compound; space group; functional; remark; ΔEf [eV per atom]
GaNi₈; No. 139; GGA-PBEsol; -; -0.13
PdPtTa₂; No. 38; r²SCAN; -; -0.39
CuCoW; No. 44; RPA@r2SCAN; -; 0.24
VGeW; No. 107; r2SCAN+rVV10; -; -0.04
Ti₅CN₄; No. 187; GGA-PBEsol; -; -1.29
SnHf₃O₈; No. 3; TPSS; doubtful: it includes the strain energy of another functional's geometry; -3.13
Ti3S5Se; Cm; SCAN+rVV10; doubtful: it includes the strain energy of another functional's geometry; -1.52
In₆PAs₄Sb; No. 156; r²SCAN; -; -0.33
Zr2VMo; R-3m; r²SCAN; -; 0.01
GeSi₃C₃Sn; No. 8; PET-OMat-S (machine-learned potential); -; 0.29
Ga₂AgZr; No. 123; DFT-LDA; doubtful: it includes the strain energy of another functional's geometry; -0.45
Zr₃GeO₈; No. 47; SevenNet-0 (machine-learned potential); -; -2.85
ZrZn₆O₈; No. 225; HSE; doubtful: it includes the strain energy of another functional's geometry; -1.72
Li6PO5F; F-43m; RPA@r2SCAN; -; -2.45
Li₃Cs₂At₅; No. 12; r2SCAN+rVV10; doubtful: it includes the strain energy of another functional's geometry; -1.52
BaSnTeO6; P-6c2; vdW-DF2; -; -1.93
PtSrH₄; No. 71; OFR2; -; -0.57
Ni₂TiHfGe₄; No. 99; HSE; -; -0.49
HfAgCsF₆; No. 149; r²SCAN; -; -3.22
Mo₇Ti; No. 229; MACE-MPA-0 (machine-learned potential); -; -0.09
Zn2SnSiAs3P; P1; SevenNet-l3i5 (machine-learned potential); -; -0.22
AuTiZr; No. 74; vdW-DF2; doubtful: it includes the strain energy of another functional's geometry; -0.17
Ga₂Sc₂La; No. 139; AM05; -; -0.51
NiVNaAs₂; No. 119; HSE; doubtful: it includes the strain energy of another functional's geometry; -0.48
SnZn₂GeP₄; No. 82; GGA-PBEsol; -; -0.20
Al₂In₃N₂P₃; No. 160; HSE; -; -0.28
W2SSe3; P-3m1; DFT-LDA; -; -0.45
MgScAlO4; Imma; GGA-PBEsol; -; -3.15
CdPb₂S₃; No. 164; PET-OMat-S (machine-learned potential); -; -0.53
CdZnSe2; Cm; PET-OMAD-S (machine-learned potential); -; -0.61
Pt₂CaGe₂; No. 139; GGA-PBEsol; -; -0.75
InNbTi₂; No. 225; GGA-PBEsol; -; -0.14